First-principles data

## Ca2 Ga6 Y1, slab model of the (10-10) surface, ~13 Å slab cut parallel to {11-20} of the hexagonal parent structure, with Cd occupying the outermost Ca sites
TASK results
DOS near EF (about ±0.2 eV): 0.422 states/eV per atom

## Ba2 Ge1 Sn1 (space group P2₁/m), neutral Vac_Ge, periodic cell with 32 atoms
DFT-r2SCAN results
maximum host-atom displacement: 0.140 Å

## Ge1 Nb1 Ta1 (space group Pnma), As_Ge, 1 in every 8 substituted
DFT-HSE06 results
remark: doubtful: it includes the strain energy of another functional's geometry
substitution energy: -0.23 eV

## Hf5 Si3 (space group P6₃/mcm), Au_Hf (8-fold site), 1 in every 20 substituted
DFT-PBEsol results
DOS near EF (about ±0.4 eV): 0.527 states/eV per atom

## Ni4 P2 Zr1 (space group P4₂/mnm), neutral Ni_P, periodic cell with 28 atoms
DFT-r2SCAN results
mean outward relaxation of the nearest neighbours around the defect: 0.077 Å
maximum host-atom displacement: 0.090 Å

## Cu1 La3 O6, slab model of the (110) surface, slab thickness of about 10 Å, indexed in the ordered cell, O atoms nearest the surface replaced with S
DFT-PBEsol results
electron affinity: 5.17 eV

## CaRh3GaGe (space group P-6m2), neutral Ca vacancy, 36-atom cell, from the pure elements
vdW-DF-C09 results
remark: doubtful: it includes the strain energy of another functional's geometry
ΔEf: 4.54 eV

## Ir1 Ni3 Si4 (space group R3), neutral Vac_Ni, periodic cell with 32 atoms
DFT-r2SCAN results
mean outward relaxation of the nearest neighbours around the defect: -0.040 Å
maximum host-atom displacement: 0.126 Å

## Ge5 La8 Sb1 (space group I-4), neutral Sb_Ge (site 2 of 2), periodic cell with 28 atoms
DFT-r2SCAN results
mean outward relaxation of the nearest neighbours around the defect: 0.075 Å
maximum host-atom displacement: 0.127 Å

## Ga1 Ni2 Ti2 (space group P4/mbm)
MACE-MPA-0 (machine-learned potential) results
elastic modulus C44: 63.94 GPa
Poisson's ratio (Voigt–Reuss–Hill average): 0.337
polycrystalline longitudinal elastic wave velocity vl: 5.591 km s⁻¹
polycrystalline shear wave velocity: 2.776 km s⁻¹
elastic-constant Debye temperature TD: 385.8 K

## TaRhAl2 (space group P4/mmm), (110) surface, 16.5 Å film
r2SCAN+SOC results
work function: 4.50 eV

## Al3 Ca3 Pt1 Sn2, slab model of the (10-10) surface, slab thickness of about 12 Å, indexed in the ordered cell, Ca atoms nearest the surface replaced with Li
DFT-HSE06 results
calculated band gap Eg: 0.00 eV

## N11 O1 Ta6 Y3 (space group Cm), middle pair
DFT (LDA) results
DOS near EF (about ±0.4 eV): 0.203 states/eV per atom

## Ga1 Sr3 Zn3 (space group P-1), Hg_Zn (next to 2 Zn), 1 in every 12 substituted
PET-MAD-S 1.6 (machine-learned potential) results
substitution energy: -0.57 eV

## Al2 B1 Ga1 N4 (space group I-4), (100) surface plane, d_slab = 6.3 Å
DFT-r2SCAN results
remark: doubtful: a missing or small moment may come from starting with too little spin, or none
work function: 5.99 eV

## Br6 Rb2 Re1 (space group Fm-3m)
DFT-PBEsol results
remark: not the ground state
Poisson's ratio (Voigt–Reuss–Hill average): 0.274
polycrystalline longitudinal elastic wave velocity vl: 2.149 km s⁻¹
polycrystalline shear wave velocity: 1.199 km s⁻¹
elastic-constant Debye temperature TD: 125.7 K

## Cu1 Fe2 Zr3 (space group P4/mmm)
DFT-r2SCAN results
DOS near EF (about ±0.4 eV): 0.657 states/eV per atom

## NaFeGe₂O₆ pyroxene, (110) surface plane, d_slab = 13.1 Å
r2SCAN+rVV10 results
remark: not the ground state
valence band maximum below the vacuum level: 6.93 eV

## β-TaNO (space group P2₁/c), (100) surface plane, d_slab = 9.8 Å
HSEsol results
electron affinity: 5.00 eV

## Ni3Fe (space group P63/mmc), (0001) surface, 4.0 Å film
DFT-HSE06 results
remark: doubtful: it includes the strain energy of another functional's geometry
surface energy σ: 1.87 J/m^2

## Ag1 Cu1 Sr1, slab model of the (11-20) surface, approximately 11 Å thick, with Cd on the outermost Ag sites
HISS results
work function: 3.40 eV

## Ru3CuAl2 (space group P-3m1)
WC results
DOS near EF (about ±0.2 eV): 1.085 states/eV per atom

## Cs1 Hg1 Rb1 Sn1 (space group Amm2), neutral Hgᵢ, 32-atom cell, μi = μi(pure element)
DFT-r2SCAN results
ΔEf: 0.33 eV

## LaSbP2 (space group Cm), Sr substituting for La, 1 in 9
r2SCAN+rVV10 results
substitution energy: 1.49 eV

## Be2 Se1 Te1 (space group P-4m2), neutral Oᵢ, 32-atom cell, μi = μi(pure element)
DFT-PBEsol results
ΔEf: -1.07 eV

## Cd4HgZn2S7 (space group Cm), P substituting for S (site 3 of 7), 1 in 21
DFT-r2SCAN results
substitution energy: 2.57 eV

## ZrCl, sheet
DFT-r2SCAN results
work function: 4.49 eV

## W5Mo3 (space group P4/mmm), neutral Mo vacancy (site 2 of 2), 32-atom cell
DFT-PBEsol results
DOS near EF (about ±0.4 eV): 0.590 states/eV per atom

## K1 S2 Tb1 (space group R-3m)
DFT-PBEsol results
highest spin moment of any atom: 5.865 Bohr magnetons

## Ba1 Ga1 Pd2 (space group Pmmn), neutral Baᵢ, periodic cell with 32 atoms
DFT-r2SCAN results
DOS near EF (about ±0.4 eV): 0.366 states/eV per atom

## Mn1 Ni1 O6 Sc2 (space group P2₁/c)
PBEsol+U results
remark: not the ground state
highest spin moment of any atom: 2.994 Bohr magnetons

## Ir1 Rh1 W1 (space group P2₁/m), (010) surface plane, d_slab = 4.3 Å
r2SCAN+SOC results
DOS near EF (about ±0.2 eV): 0.980 states/eV per atom